V2W3N5 (space group P-6m2), Nb substituting for V, 1 in 8; r2SCAN (remark: doubtful: the cells may differ in a second way, such as a distortion that only some of them made, so their differences needn't come from the stated change); substitution energy: 0.20 eV
B11 AgTi, Mg at the Ti position, on 1 of 16 sublattice sites; HSE06 (remark: doubtful); substitution energy: 0.80 eV
Nb-W-Mo compound Nb$_{4}$W$_{2}$Mo$_{3}$ (space group #164), Zr at the Nb position (14-fold site), on 1 of 16 sublattice sites; PET-OMat-S (machine-learned potential); substitution energy: 0.41 eV
LaPt$_{2}$B (lanthanum platinum boride) (space group #153), Ba at the La position, on 1 of 9 sublattice sites; PET-OMAD-S (machine-learned potential); substitution energy: 1.67 eV
Fe9CoPt2 (space group P4/mmm), Ru substituting for Fe (site 1 of 4), 1 in 18; PET-OMat-S (machine-learned potential); substitution energy: 0.82 eV
Ta$_{2}$NbV$_{2}$N$_{5}$ (tantalum niobium vanadium nitride) (space group #156), W at the vanadium position (site 1 of 2), on 1 of 8 sublattice sites; HSE06 (remark: doubtful: it includes the strain energy of another functional's geometry); substitution energy: 1.58 eV
cubic antiperovskite Sr$_{3}$NBi, Ge at the N position, on 1 of 7 sublattice sites; r2SCAN+D3(BJ)-ATM; substitution energy: 3.31 eV
Hf2TiSe2Te4, Bi substituting for Te (next to 3 Hf) in a sheet, 1 in 12; PBEsol; substitution energy: 1.55 eV
Zr$_{3}$GaN (zirconium gallium nitride) (space group #63), O at the N position, on 1 of 6 sublattice sites; PBEsol; substitution energy: -1.53 eV
Mo$_{2}$KO$_{2}$Cl$_{7}$ (space group #15), Se at the Cl position (site 4 of 4), on 1 of 14 sublattice sites; PBEsol; substitution energy: 1.54 eV
Ca2Zn4GeSi3 (space group C222), In substituting for Si (5-fold site), 1 in 9; vdW-DF2 (remark: doubtful: it includes the strain energy of another functional's geometry); substitution energy: 0.42 eV
KNa$_{2}$BiBr$_{6}$ (potassium sodium bismuth bromide) (space group #146), Li at the Na position (site 2 of 2), on 1 of 6 sublattice sites; N12; substitution energy: 0.28 eV
hafnium lead carbide (space group #194), N at the C position, on 1 of 8 sublattice sites; TM (remark: doubtful: it includes the strain energy of another functional's geometry); substitution energy: -1.09 eV
In5P2As3 (space group C2), Si substituting for P, 1 in 6; PET-MAD-S 1.6 (machine-learned potential); substitution energy: 1.58 eV
h-tungsten trioxide (space group #193), N at the O position (next to 1 W), on 1 of 18 sublattice sites; r2SCAN (remark: doubtful); substitution energy: 4.96 eV
Rb$_{2}$KAs (rubidium potassium arsenide) (space group #194), Si at the As position, on 1 of 8 sublattice sites; PET-OMat-S (machine-learned potential); substitution energy: 2.40 eV
Al$_{3}$In$_{4}$P$_{4}$As$_{3}$ (space group #8), S at the P position (site 3 of 4), on 1 of 12 sublattice sites; r2SCAN+rVV10 (remark: doubtful); substitution energy: 0.27 eV
HgZnSe2 (space group P-4m2), As substituting for Se, 1 in 16; r2SCAN; substitution energy: 1.59 eV
Al$_{2}$In$_{4}$N$_{3}$P$_{3}$ (space group #8), Se at the P position (next to 2 Al and 2 In), on 1 of 9 sublattice sites; SevenNet-l3i5 (machine-learned potential); substitution energy: -0.85 eV
Ta$_{3}$Si (tantalum silicide) (space group #1), Ti at the Ta position (4-fold site), on 1 of 24 sublattice sites; r2SCAN; substitution energy: -0.29 eV
Sc$_{4}$SiTe$_{3}$ (space group #139), Ni at the Si position, on 1 of 4 sublattice sites; BEEF-vdW (remark: doubtful: it includes the strain energy of another functional's geometry); substitution energy: 1.20 eV
LuAuAl (space group P31m), Ga substituting for Al, 1 in 9; PBEsol; substitution energy: 0.04 eV
Ca$_{3}$SnF$_{2}$ (calcium tin fluoride) (space group #63), Na at the Ca position (4-fold site), on 1 of 12 sublattice sites; r2SCAN; substitution energy: 1.41 eV
YRh$_{6}$Si$_{4}$ (yttrium rhodium silicide) (space group #187), Pd at the Rh position (4-fold site), on 1 of 18 sublattice sites; PBEsol; substitution energy: 0.11 eV